DFT results

crystal; case; theory; remark; result
a-Ta₂O₅ slab with 4.7 surface OH per nm²; "reaction [C2H3O2]* + MoCl5 → Cl* + [C2H3O2]MoCl4* at a full inhibitor layer of acetic acid (bound by AcOH + OH* → C2H3O2* + H2O; 3.9 per nm²), less one molecule per cell,, 1.27 nm² cell"; r2SCAN+rVV10; "not checked against measurements; a higher saddle may lie on the way; an unconfirmed saddle; one patch of a glass that a learned potential made; other bonds change too; the slab has a lower form"; "E_TS − E(separated reactants) -1.13 eV; barrier height measured from the adsorbed state 0.59 eV"
bare anatase TiO₂(001) surface; etch step CH3F(g) → CH3 (on 1 O) + F (on 1 Ti) (CH3F breaking its C-F bond), 1.28 nm² cell; HSE06-D3(BJ)//r2SCAN+rVV10; not checked against measurements; "reactant adsorption energy before reaction (negative means binding) -0.75 eV; ΔE_rxn (separated reactants → product) -2.64 eV"
a-InGaZnO₄ model prepared by cooling at 270 K/ps; "O atom (neighbours Ga at 1.86 Å (which has 5 O), In at 2.16 Å (6 O), In at 2.22 Å (5 O); 2.62 Å from the defect) at interstitial H (charge -1; as H on metal; nearest metals Zn at 1.6 Å, In at 2.1 Å, Ga at 2.3 Å, Ga at 2.9 Å and Ga at 3.0 Å)"; HSE06 ΔSCF on r2SCAN geometries; "not checked against measurements; a learned potential made the glass; usually not the lowest form at this charge; without the cell's charged background, about 0.2 eV higher per unit of positive charge"; ΔBE(O 1s) relative to the O mean in the defect-free film -0.19 eV
MoOCl₄ on Mo(110) with 10.7 preadsorbed Si atoms per nm²; 1.12 nm² cell; r2SCAN+rVV10//rev-vdW-DF2; "the same calculation in rev-vdW-DF2 missed its lab check on clean surfaces; the surface itself rearranges; an adsorbed state may be short-lived; it may split as it lands; a ligand has nearly left the adsorbed molecule"; "E_ad (negative = bound) -3.26 eV; change in adsorption energy relative to the clean surface (positive = weaker binding) 3.54 eV"
product complex (PC) for the ligand exchange MoO₂Br₂(g) + AlH₃(g) → MoH(O)₂Br(g) + AlH₂Br(g); singlet; PW6B95-D3(BJ)//ωB97X-D3(BJ); not checked against measurements; enthalpy relative to the separated reactants at 298 K -150.6 kJ/mol
tetragonal (P42/nmc) ZrO2 with Y on 6.25% of the cation sites, Ce on 3.12% of the cation sites and compensating vacancies on 1.56% of the O sites; stress-free, one quasi-random Zr29Y2CeO63 cell; r2SCAN+rVV10; -; "average Born effective charge of Y 4.01 e; average Born effective charge of Zr 5.43 e; average Born effective charge of Ce 5.35 e; average Born effective charge of O -2.71 e"
gas-phase ligand exchange Ir(C2H4)2Cp + AlCl3 → Ir(C2H4)2Cl + AlCpCl2; -; PW6B95-D3(BJ)//ωB97X-D3(BJ); "not checked against measurements; a lower saddle may exist"; 298 K enthalpy of the transition structure for elementary step 1 of 2 on the singlet PES relative to infinitely separated reactants 7.0 kJ/mol
α-cristobalite SiO₂(101) surface with 4.9 single silanol groups per nm²; ordered monolayer of the aminosilane C12H29NSi (O-H* + R-SiMe2(NMe2) → O-SiMe2R* + HNMe2, R = octyl), 2.45 molecules per nm², 2 per cell; rev-vdW-DF2; not checked against measurements; "SAM formation energy per molecule vs the unfunctionalized surface and gas-phase precursor (negative if exothermic) -1.31 eV; monolayer formation energy per unit area from the uncoated surface and the gas (negative if favourable) -3.2 eV/nm²"